Simulation summary

Se on O's site in monoclinic ZrO2 (P21/c) (on the O site with 3 Zr neighbours at a mean 2.09 Å, net spin 1 μB at charge +1 and 0 μB at charge 0) was studied in DD-r2SCAN (remark: it has rearranged away from the named sites; one charge is never the lowest (negative U); the host also self-traps holes; such values missed their lab check), where its photon energy of vertical emission on hole capture at charge 0, if radiative equals 1.33 eV and its vertical absorption energy for exciting a valence band electron to the defect at charge +1 equals 3.60 eV.
Within HSE06, a pair made of a substitutional magnesium impurity at the silicon site and a substitutional titanium impurity at the silicon site in 4H-SiC (both defects at cubic (k) sites of the Si sublattice, net magnetic moment 2 μB when the charge is 0 and 1 μB when it is -1) (remark: the spin is unsure; such energies were too low in their lab check) is found to have a vertical emission energy for radiative electron capture at charge state 0 of 2.20 eV, a vertical optical transition energy for electron ionization at q = -1 of 2.80 eV, a photon energy of vertical emission on hole capture at charge -1, if radiative of 0.34 eV and a vertical absorption energy for exciting a valence band electron to the defect at charge 0 of 0.94 eV.
Within HISS, a pair made of a substitutional barium impurity at the hafnium site and a hydrogen interstitial defect in m-HfO2 (μ_tot(q = 0) = 1 μB, μ_tot(q = -1) = 0 μB, q = -1 in a metastable atomic configuration) (remark: one charge is never the lowest (negative U); the host also self-traps holes; such values missed their lab check) is found to have a photon energy of vertical emission on hole capture at charge -1, if radiative of 0.44 eV and a vertical absorption energy for exciting a valence band electron to the defect at charge 0 of 3.62 eV.
A substitutional palladium impurity at the aluminum site in AlN (M_tot = 3 μ_B at q = 0, M_tot = 2 μ_B at q = -1) was studied in DD-r2SCAN (remark: such values missed their lab check), where its vertical emission energy for radiative electron capture at charge state 0 equals 3.08 eV, its vertical optical transition energy for electron ionization at q = -1 equals 4.27 eV, its photon energy of vertical emission on hole capture at charge -1, if radiative equals 2.38 eV and its vertical absorption energy for exciting a valence band electron to the defect at charge 0 equals 3.56 eV.
Within r2SCAN, a substitutional carbon impurity at the oxygen site in α-Al2O3 (R-3c) (μ_tot(q = +5) = 1 μB, μ_tot(q = +4) = 0 μB, q = +4 in a metastable atomic configuration) (remark: it has rearranged away from the named sites; one charge is never the lowest (negative U); the same atoms are lower as another defect; an unsure charge correction; one charge would lose its carrier to a band; such energies were too low in their lab check) is found to have a vertical emission energy for radiative electron capture at charge state +5 of 5.07 eV and a vertical absorption energy for exciting a valence band electron to the defect at charge +5 of 2.08 eV.